Computed values

Crystal & System & Method & Remark & Result \\
\hline
AlF3 & F primary knock-on atom (PKA), 176-atom α-AlF3 supercell at 0 K, 2-fold Al-coordinated recoil atom, kicked ≈3° from a bond, back away from the neighbour, 29° to the nearest bond, 57° off the c axis, b = 0.8 Å for the F atom 5.0 Å ahead, one trajectory, T_recoil = 39.1 eV & r²SCAN molecular dynamics & - & recoil atom displacement after 30.71 fs 2.58 angstrom; recoil atom displacement after 46.53 fs 2.66 angstrom; recoil atom displacement after 67.36 fs 2.88 angstrom; recoil atom displacement after 102.41 fs 3.77 angstrom; recoil atom displacement after 153.81 fs 3.45 angstrom; recoil atom displacement after 227.25 fs 2.99 angstrom \\
HfO2 & O primary knock-on atom (PKA), monoclinic baddeleyite lattice (a < b < c, β = 99°), single 24.8 eV recoil of an atom with 3-fold Hf coordination, simulation box of 192 atoms at 0 K, initial velocity roughly 3° from [001] and 69° from the vector to a bonded neighbor, along a line passing 1.0 Å from the O atom 2.6 Å in front & r²SCAN molecular dynamics & may be off, as a trajectory didn't conserve energy well & recoil atom displacement after 28 fs 3.26 angstrom; recoil atom displacement after 42.11 fs 4.13 angstrom; recoil atom displacement after 63.14 fs 4.67 angstrom; recoil atom displacement after 95 fs 4.31 angstrom; recoil atom displacement after 141.18 fs 4.47 angstrom; recoil atom displacement after 210.24 fs 4.16 angstrom \\
BN & recoiling B atom, hexagonal BN structure, bonded to 3 N, 192-atom cell at 0 K, at r2SCAN+rVV10's lattice, kicked along [-0.54 -0.46 1 0.4], 43° from pointing at a bonded neighbour, on a line that passes 0.8 Å from the B atom 5.0 Å ahead, one trajectory after a recoil of 32.6 eV & r²SCAN molecular dynamics & - & recoil atom displacement after 258.31 fs 4.61 angstrom; recoil atom displacement after 384.69 fs 4.13 angstrom \\